## ordered In0.25Al0.75As0.5Sb0.5(11-20) surface in No. 156, 6.4 Å film
MACE-MPA-0 (machine-learned potential) results
surface energy γ: 0.37 J/m2